Calculated properties

amorphous SiO2 with 4.1 OH/nm², HfCl4 adsorbed on a full inhibitor layer of 1,3-dimethylimidazol-2-ylidene (bound by IMe + H* → C5H9N2*; 0.7 per nm²), simulation cell cross-section 1.45 nm²
functional: transition-state theory on optB88-vdW//r2SCAN+rVV10
remark: not checked against measurements; one patch of a glass that a learned potential made; the slab has a lower form; with estimated vibrations
Arrhenius activation energy of molecular desorption (250 °C): 2.24 eV
log10 of the rate constant of molecular desorption in s⁻¹ (150 °C): -8.7
log10 of the rate constant of molecular desorption in s⁻¹ (250 °C): -3.6
log10 of the rate constant of molecular desorption in s⁻¹ (350 °C): -0.1

Ni3Al (Pm-3m, cubic), interstitial oxygen atom, H2O/H2 atmosphere at 1 bar per gas, in the absence of compound formation
functional: r2SCAN
remark: not checked against measurements; run without spin, though r2SCAN would give the crystal moments
log10 of the solubility in O atoms per host atom (100 °C): -27.8
log10 of the solubility in O atoms per host atom (400 °C): -16.4
log10 of the solubility in O atoms per host atom (800 °C): -10.9

freestanding (112)-oriented tetragonal ZrO2 (P42/nmc) thin film with a thickness of 8 cation layers, Miller indices based on a 3.6 × 3.6 × 5.2 Å unit cell, each surface carrying 3 extra O in peroxide form per 37 Å² cell
functional: r2SCAN+rVV10
remark: not checked against measurements
effective coordination number in cation layer 1 (counted from the surface, mean of both faces): 7.1
effective coordination number in cation layer 2 (counted from the surface, mean of both faces): 6.4
effective coordination number in cation layer 3 (counted from the surface, mean of both faces): 7.3
effective coordination number in cation layer 4 (counted from the surface, mean of both faces): 6.4

Ti2N (P42/mnm, tetragonal), copper diffusing interstitially
functional: r2SCAN
remark: not checked against measurements
migration barrier (along [001]): 0.32 eV
migration barrier (in all three dimensions): 2.79 eV
solution energy at the highest saddle (against bulk Cu): 3.71 eV

N(CH3)3 adsorbed on Al/Ni-terminated NiAl(110), cell cross-section 0.94 nm^2
functional: RPBE//rev-vdW-DF2
remark: not checked against measurements
mean adsorption energy per adsorbate (negative if bound) (1.1 per nm²): -0.15 eV
mean adsorption energy per adsorbate (negative if bound) (2.1 per nm²): 0.04 eV

amorphous InGaZnO4, O atom (bonded to 1 In, 2 Ga and 1 Zn; 2.63 Å from the defect) at interstitial H (charge -1; as H on metal; nearest metals Zn at 1.8 Å, In at 2.0 Å, Ga at 2.8 Å, Ga at 3.1 Å and In at 3.2 Å)
functional: HSE06 on r2SCAN geometries
remark: such values missed their lab check; a learned potential made the glass; usually not the lowest form at this charge; the sign means little, as η is near 1
quadrupole coupling C_Q of ¹⁷O: -3.20 MHz

4H-SiC (P63mc), B on C's site, 4H polytype, charge -1, on the C site with 4 Si at 1.89 Å, atom: Si with 3 C at 1.90 to 1.91 Å and 1 B at 1.91 Å, 1.9 Å from the defect
functional: PBEsol ΔSCF on r2SCAN geometries
remark: such values missed their lab check; the frozen core may make Si's shifts 10 to 20% too large
core-level Si 2p binding-energy shift (relative to the same site in the perfect crystal): -1.12 eV
core-level Si 2p binding-energy shift (relative to the mean over Si's sites in the perfect crystal): -1.10 eV

layer of surface-bound NO on a (110) slab of tetragonal MoSi2 terminated by both Mo and Si atoms, cell cross-section 1.25 nm^2
functional: rev-vdW-DF2
remark: not checked against measurements; at best metastable in rev-vdW-DF2
mean adsorption energy per adsorbate (negative if bound) (0.8 per nm²): -3.18 eV
mean adsorption energy per adsorbate (negative if bound) (6.4 per nm²): -2.62 eV